DFT results

At the DFT (r2SCAN) level, W (space group Im-3m) (remark: not checked against measurements) shows a W s-orbital share of the PDOS at EF of 3 %, a W p-orbital share of the PDOS at EF of 11 % and a PDOS_W-d(EF)/ΣPDOS(EF) of 86 %.

According to DLPNO-CCSD(T)/CBS//B3LYP-D4 plus ωB97M-V/SMD solvation, the aqueous reaction NH2OH + Si(OH)3(SiH3) → Si(OH)3(ONH2) + SiH4 (undissociated molecules at 1 mol/L in pure water, no explicit solvent) (remark: checked against only a few measurements) has a Gibbs free energy of reaction at 25 °C of -112.9 kJ mol⁻¹.

At the r2SCAN on r2SCAN+rVV10 geometries level, an Ir atom (bonded to 9 C) of gaseous (1,3-cyclohexadiene)(methylcyclopentadienyl)iridium (Ir(MeCp)(chd)) (single molecule in vacuum) shows a Bader atomic charge q(Ir) in the electronic ground state of 0.50 e and a Bader charge on core-ionised Ir, counting the hole's positive charge of 0.43 e.

At the PBE0-D3(BJ)//ωB97X-D3(BJ) level, the reaction La(NH2)3(g) + e⁻ → La(NH2)2⁻(g) + NH2(g) (remark: not checked against measurements) shows a thermochemical threshold Eth(0 K) of 3.33 eV.

According to r2SCAN ΔSCF on r2SCAN+rVV10 geometries, a C atom (in C5H15N2Si; bonded to 3 H and N; one of 4 alike) of the adsorbed product of the step O-H* + SiMe2(NMe2)2 → O-SiMe(NMe2)2* + CH4 on amorphous SiO2 with 4.1 OH per nm² (coverage 0.69 per nm²) (remark: not checked against measurements; one small patch, and a learned potential made the glass; the surface is metastable, as it has a lower form; the product may have lower forms) has a C 1s core-level binding energy minus that of C bonded to 3 H and one N in SiMe2(NMe2)2(g) of -0.05 eV, an initial-state contribution to the C 1s core-level shift relative to C bonded to 3 H and N in gas-phase SiMe2(NMe2)2 of 0.74 eV and a C 1s ΔEB, final-state part (ref. C bonded to 3 H and 1 N in SiMe2(NMe2)2 gas) of -0.79 eV.

At the optB88-vdW//rev-vdW-DF2 level, the reaction Ti(N(CH3)2)Cl* → Ti(N(CH3)2)* + Cl* on Al-terminated Al3Ti(110) (remark: the same calculation in rev-vdW-DF2 missed its lab check; the program warned about an electronic state; the top lies below the separated reactants or products) shows a reaction barrier measured from the adsorbed reactant of 0.89 eV.

According to scalar-relativistic LDA, an isolated pair of neutral N and Na atoms (lowest electronic state found, relative to the separate atoms) (remark: not checked against measurements) has an interaction energy at a separation of 0.7 Å of 70.21 eV, an interaction energy at a separation of 0.8 Å of 42.78 eV, an interaction energy at a separation of 0.9 Å of 27.41 eV, an interaction energy at a separation of 1 Å of 18.28 eV, an interaction energy at a separation of 1.1 Å of 12.44 eV and an interaction energy at a separation of 1.2 Å of 8.477 eV.

At the PBEsol + non-self-consistent spin-orbit coupling on rescaled r2SCAN geometries level, a free-standing 0.23 nm thick (110) film of Nb (space group Im-3m) (1 atomic layer, 300 K, current along [1-1-1]) (remark: not checked against measurements) shows a Sharvin conductance per unit width with EF shifted by -0.2 eV of 5.85 G₀/nm, a Sharvin conductance per unit width with EF shifted by -0.1 eV of 6.42 G₀/nm, a Sharvin conductance per unit width with EF shifted by +0.1 eV of 7.73 G₀/nm and a Sharvin conductance per unit width with EF shifted by +0.2 eV of 7.85 G₀/nm.

At the harmonic transition-state theory on r2SCAN+rVV10//rev-vdW-DF2 level, the reaction CCO* → C2* + O* on Mo(110) precovered with 10.7 O per nm² (1.12 nm² cell) (remark: the same calculation in rev-vdW-DF2 missed its lab check on clean surfaces' barriers; the layer rearranges into a higher form than its reference, and a lower one may exist; the layer has a lower arrangement that the search missed; the barrier may be too high, as the path starts above the reactants' lowest state) shows a log₁₀(k_−1/s⁻¹), reverse step, per site with θ = 1 for each reacting adsorbate, T = 300 °C of -7.3.

At the r2SCAN + SOC level, Ta3Ru5B2 (space group P4/mbm, #127) (cell and coordinates from the r²SCAN meta-GGA) shows an a-axis ρ₀λ figure of merit in the constant-mean-free-path approximation of 238 ×10⁻¹⁶ Ω m², a ρλ along the c axis at constant λ of 15.4 ×10⁻¹⁶ Ω m² and a product of bulk resistivity and electron mean free path ρ0λ (constant λ, conductivity averaged over directions) of 40.9 ×10⁻¹⁶ Ω m².

According to DFT (r2SCAN), a Zn atom (bonded to 4 O; 2.60 Å from the defect) at an O vacancy holding one H (charge -1; as H on metal; the missing O was bonded to 1 In and 2 Zn; nearest metals Zn at 1.6 Å, Zn at 1.9 Å, In at 2.0 Å, Zn at 3.0 Å and Zn at 3.1 Å) in amorphous In-Ga-Zn oxide (In:Ga:Zn = 1:1:2) (remark: not checked against measurements; a learned potential made the glass; it may ionize in a larger cell; metals trap two of the electrons, and in HSE06 such forms are almost never as stable as charge +1; without the cell's charged background, about 0.2 eV higher per unit of positive charge; with the core hole its sign may differ) has an initial-state Zn 1s core-level binding energy shift relative to the Zn average in the defect-free film of 0.07 eV and an initial-state Zn 1s core-level shift (CLS) from the same atom's binding energy in the pristine structure of -0.03 eV.

According to rev-vdW-DF2 with HSE06 band edges, interstitial Mo in AlSb (space group F-43m) (with the pure elements as reservoirs) (remark: a lower state may be missing; not checked against measurements) has an E_form (EF at midgap) of 2.78 eV and a stable charge state q at midgap EF of 0.00 e.

At the CCSD(T)//ωB97X-D3(BJ) level, gas-phase ligand exchange between TaCl5 and SiH2I2 to form TaCl4I and SiH2ClI (remark: not checked against measurements; its basis overbinds saddles with such heavy atoms, so the barrier is probably too low) shows a 298 K activation enthalpy for the singlet channel measured from the separated-reactant asymptote of 60.6 kJ mol⁻¹.

At the r2SCAN-D4/SMD//B3LYP-D4 level, the aqueous cleavage of the Si-O bond of SiF3-OB(OH)3⁻ (a cluster model of borosilicate glass) by HF with H3O⁺ (3 additional explicit water molecules, 1 M preassociated etchant, associative pathway) (remark: this method missed its lab check) shows a Gibbs energy change ΔG for forming the prereaction complex from the separated reactants at 25 °C of -23.8 kJ mol⁻¹, a Gibbs free energy difference ΔG at 25 °C of transition state 1 (Si-F formation accompanied by H transfer) with respect to the sum of the isolated reactants of -5.5 kJ mol⁻¹, a ΔG for forming the first intermediate, an adduct, from the separate reactants at 25 °C of -43.6 kJ mol⁻¹, a Gibbs energy ΔG of the 2nd intermediate (addition complex) relative to the infinitely separated reactants at 25 °C of -32.1 kJ mol⁻¹, a ΔG‡ for Si-O bond formation via TS3 measured from the separated reactants at 25 °C of -14.1 kJ mol⁻¹ and a G(INT3, adduct) − G(separated reactants) at 25 °C of -43.0 kJ mol⁻¹.

At the r2SCAN+rVV10 level, monolayer WSe2 on bilayer MoSe2 with the bottom-to-top stacking sequence AbA CaC AcA (bottom-up stacking notation, uppercase anions, strained into a commensurate 1×1 cell) (remark: not checked against measurements) shows an a-axis lattice constant of 3.303 Å, a MoSe2 layer biaxial strain of 0.01 %, a WSe2 layer biaxial strain of -0.02 %, an interlayer binding energy per interface of 21.86 meV/Å^2, a ΔV (top vacuum − bottom vacuum) of 84.6 mV and a 2D polarization Pz (+z upward, normal to the layers) of 0.749 pC/m.

At the ωB97M-V//ωB97X-D3(BJ) level, the gas-phase ion-pair formation e⁻ + MoCl5(NHtBu) → MoCl4(NHtBu)⁺ + Cl⁻ + e⁻ (remark: not checked against measurements; the neutral has a lower form) shows a thermochemical threshold Eth(0 K) of 6.01 eV.

At the optB88-vdW on rev-vdW-DF2 geometries level, an ordered monolayer of the silanetriol C11H26O4Si (O-H* + R-Si(OH)3 → O-Si(OH)2R* + H2O, R = 11-hydroxyundecyl) on OH-terminated α-Al2O3(0001) with a bridging OH density of 15.3 nm⁻² (remark: not checked against measurements; the silanes aren't cross-linked; a small difference, which magnifies errors) shows a ΔE per added molecule (3.41 → 5.11 molecules/nm², ΔE < 0 favorable) of -0.6 eV.

According to DFT (r2SCAN), Cl on C's site in 4H-SiC (space group P63mc) (4H polytype, charge -1, on the C site with 4 Si at 1.88 to 1.90 Å, atom: C with 4 Si at 1.86 to 1.89 Å, 5.4 Å from the defect) has a ground-state q_Bader(C) of -2.75 e and a shift in the QTAIM atomic charge of C from its value in the defect-free crystal of -0.02 e.

At the r2SCAN+rVV10 level, H2 adsorbed on a full inhibitor layer of acetylacetone (enol) (bound by Hacac + OH* → C5H7O2* + H2O; 2.8 per nm²) on Cu2O(100) surface bearing 5.6 bridging OH groups per nm², representing the native oxide of copper (in-plane cell area 1.43 nm²) (remark: this method missed its lab check on layers' densities and losses) shows a molecular adsorption energy (negative if bound) of -0.03 eV.

According to RPBE, the Mo-terminated A15 Mo3Al(001) / 2.7 O atoms per nm² / AlMo2-terminated A15 Mo3Al(001) junction (bottom-to-top order, close-packed directions parallel) (remark: the same calculation in r2SCAN missed its lab check; an idealized interface) has a work of separation for the easiest cleavage plane of 3.53 J/m^2.

According to transition-state theory on r2SCAN+rVV10, the reaction Si-CH3 + CH3OH → Si-OCH3 + CH4 of one molecule with one Si-CH3 bond in amorphous carbon-doped silicon oxide (SiCOH) with a methyl/Si molar ratio of two thirds (represented by Si27C18O45H54) (one typical bond, r = 1.83 Å, θ(Si–C–X) = 108°/111°/113°, nearest neighbors of attacked Si: 3 O and 1 C, of leaving C: 3 H and 1 Si) (remark: not checked against measurements; the glass is a bond-switching model; may be several orders of magnitude too high; no tunnelling or back reaction) has a log10 of the rate constant in s⁻¹ from the pre-reaction complex at 25 °C of -16.6 and a log10(r/s⁻¹) for the per-bond rate r at 25 °C and an equilibrium gas pressure of 1 bar of -25.0.

According to r2SCAN-D4//ωB97X-D3(BJ), gaseous CH2SiMe3 (name: trimethylsilylmethyl radical) (remark: this method's mean absolute error is over its lab check's limit) has an AEA of 0.68 eV.

At the ωB97M-V//ωB97X-D3(BJ) level, the gas-phase dissociation SiMe2Ph⁻ → SiMe2 + Ph⁻ (remark: not checked against measurements) shows a ΔE of dissociation at 0 K of 3.16 eV.

According to RPBE//rev-vdW-DF2, the reaction Ni(EtCp)* + O* → Ni(cyclo[C(CHCH3)CHCHCHCH])* + OH* on Ni(111) (remark: this method puts whole depositions too far uphill) has a reaction energy with each species adsorbed separately of 1.10 eV.